DFT results

Ge, complex formed by a substitutional Ga impurity and the H interstitial, at the measured lattice, charge 0, Cs but nearly C3v symmetry, atom: the defect's H, with 1 Ge and 1 Ga as neighbours; DFT-r2SCAN; bond angle Ge-H-Ga: 177 degrees